SnSi2C3 (space group P3m1, no. 156) by DFT-r2SCAN -> DOS within ~0.2 eV of EF 0.272 states/eV per atom
MnTe (space group P63/mmc), +2.25% shear strain between [11-20] and [0001] by DFT-PBEsol (remark: doubtful) -> DOS within ~0.2 eV of EF 0.348 states/eV per atom
PtNiGeSi (space group Pm), -2.4% biaxial strain in the (001) plane by SCAN -> DOS within ~0.2 eV of EF 0.363 states/eV per atom
AuAlPI (space group R3m, no. 160), in the unit cell of AuAlPBr by DFT-r2SCAN -> DOS within ~0.2 eV of EF 0.334 states/eV per atom, average Fermi velocity 4.765 10⁵ m/s